At the r²SCAN+rVV10 level, the cesium potassium arsenide CsK2As7 (space group P-1, triclinic) shows a D_calc of 3.42 g/cc, an energy relative to the most stable decomposition products of 12 meV per atom and an energy of cohesion of 2.84 eV/atom.